Crystal & System & Functional & Remark & Electronic energy of the doublet relative to the quartet [eV] \\
\hline
gaseous Co(acac)(CO)⁺ & quartet, cation of: (acetylacetonato)(carbonyl)cobalt & B2GP-PLYP-D3(BJ)//ωB97X-D3(BJ) & - & 0.49 \\
gaseous CoCp(NMe3)⁺ & quartet, cation of: (cyclopentadienyl)(trimethylamine)cobalt & r2SCAN-D4//ωB97X-D3(BJ) & the doublet is spin-contaminated, so the true gap may differ much & 0.26 \\